Formula	Symmetry	System	Method	Remark	Defect formation energy [eV]
AlB$_{5}$P$_{5}$As	No. 6	Va$_{P}^{0}$ (site 3 of 5), supercell size: 24 atoms, reference: pure elements	DFT (r2SCAN)	doubtful: the cell, or its vacuum, may be too small for this result	4.32